Computed values

formula; space group; system; method; calculated band gap [eV]; measured
Sn2PbSi5; Pm, No. 6; -; PBE; 0.00; -
Ga2Al2AsSb3; Pm, No. 6; -; PBEsol0; 1.66; -
MgCd2S3; Pmn21, No. 31; (100) surface plane, 8.2 Å thick film; HSE06@PBE; 3.10; -
FeNiI4; P21/m, No. 11; ultrathin sheet, 1-layer; LDA; 0.00; -
ZnTe; P6422; (10-10) surface, 9.9 Å film; HSE06@PBE; 1.57; bulk ZnTe (cubic, F-43m): band gap = 2.2 eV (298 K)
titanium(IV) oxide(B); C2/m, No. 12; (100) surface plane, 11.5 Å thick film; HSE06; 4.50; TiO2 (TiO2 (B), C2/m): band gap = 3.0 eV (n-type)
cadmium metavanadate; C2/m, No. 12; (010) surface plane, 5.4 Å thick film; HSE06; 4.16; -
SnSiO4; C2221, No. 20; (110) surface plane, 5.1 Å thick film; HSE06@PBE; 4.52; -
zinc-blende cadmium(II) telluride; F-43m, No. 216; (110) surface plane, 7.0 Å thick film; HSE06@PBE; 2.11; bulk CdTe (F-43m): band gap = 1.45 eV (298 K)
sinoite (disilicon dinitride oxide); -; (110) surface plane, 14.2 Å thick film; HSE06@PBE; 5.27; -
cotunnite-type CaH2; Pnma; (010) surface, 5.3 Å film; RPBE; 3.05; -
Au; Im-3m; (110) surface, 7.0 Å film; PBE; 0.00; bulk Au (phase not stated): band gap = 0 eV (a metal, no gap)